First-principles data

| formula | space group | functional | result |
|---|---|---|---|
| PbZr3O8 | I-42m | r2SCAN | shortest Pb–O bond length 2.08 Å; shortest Zr–O bond length 2.08 Å |
| Rb2NaVF6 | R-3m | r²SCAN+U | shortest V–F bond length 1.95 Å; shortest Na–F bond length 2.27 Å; shortest Rb–F bond length 2.99 Å |
| tantalum pentoxide | Pmma | r2SCAN | shortest Ta–O bond length 1.92 Å |
| TlCr3S5 | C2/m | r2SCAN | shortest Cr–S bond length 2.36 Å; shortest Tl–S bond length 3.15 Å |
| Ag3F4 | P6_3/m | r2SCAN | shortest Ag–F bond length 2.21 Å |
| beta-Ba3Y(BO3)3 | - | r2SCAN | shortest B–O bond length 1.37 Å; shortest Y–O bond length 2.24 Å; shortest Ba–O bond length 2.67 Å |
| sodium ferrite | P4_12_12 | r²SCAN+U | shortest Fe–O bond length 1.87 Å; shortest Na–O bond length 2.28 Å |
| Mg3PtO2(BO3)2 | C2/m | r2SCAN | shortest B–O bond length 1.34 Å; shortest Pt–O bond length 2.02 Å; shortest Mg–O bond length 2.03 Å |
| Nb2CuC MAX phase | - | r2SCAN | shortest Nb–C bond length 2.18 Å; shortest Nb–Cu bond length 2.75 Å |
| Sr2CoWO6 | P21/c | r²SCAN+U | shortest W–O bond length 1.92 Å; shortest Co–O bond length 2.09 Å; shortest Sr–O bond length 2.54 Å |
| BaMoO4 | I41/amd | r2SCAN | shortest Mo–O bond length 1.77 Å; shortest Ba–O bond length 2.71 Å |
| barium triflate | C2/c | r²SCAN+rVV10 | shortest C–F bond length 1.33 Å; shortest S–O bond length 1.44 Å; shortest Ba–O bond length 2.75 Å |
| Ba2IrO4 | P4/mmm | r2SCAN | shortest Ir–O bond length 1.91 Å; shortest Ba–O bond length 2.82 Å |
| Mg2PdO4 | Cmmm | r2SCAN | shortest Pd–O bond length 2.00 Å; shortest Mg–O bond length 2.12 Å |
| PbCo2(HPO3)3 | Cm | r²SCAN+U | shortest H–P bond length 1.39 Å; shortest P–O bond length 1.53 Å; shortest Co–O bond length 2.04 Å; shortest Pb–O bond length 2.48 Å |
| La3Nb2N6 | I4/mmm | r2SCAN | shortest Nb–N bond length 1.94 Å; shortest La–N bond length 2.46 Å |
| KCeSiS4 | P2_1/m | r²SCAN+rVV10 | shortest Si–S bond length 2.10 Å; shortest Ce–S bond length 2.85 Å; shortest K–S bond length 3.23 Å |
| calcium orthogermanate | Fddd | r2SCAN | shortest Ge–O bond length 1.76 Å; shortest Ca–O bond length 2.31 Å |
| La4MnOS6 | P6_3mc | r2SCAN | shortest La–O bond length 2.37 Å; shortest Mn–S bond length 2.50 Å; shortest La–S bond length 2.84 Å |
| sodium magnesium hydride | Pnma | r2SCAN | shortest Mg–H bond length 1.95 Å; shortest Na–H bond length 2.29 Å |
| La2Bi4O9 | C2 | r2SCAN | shortest Bi–O bond length 2.10 Å; shortest La–O bond length 2.45 Å |
| DyTaO4 | C2/c | r2SCAN | shortest Ta–O bond length 1.86 Å; shortest Dy–O bond length 2.29 Å |
| 6H-CdI2 | P3m1 | r²SCAN+rVV10 | shortest Cd–I bond length 2.99 Å |
| Sc3FeC4 | Immm | r2SCAN | minimum C–C interatomic distance 1.45 Å; shortest Fe–C bond length 2.08 Å; shortest Sc–C bond length 2.36 Å |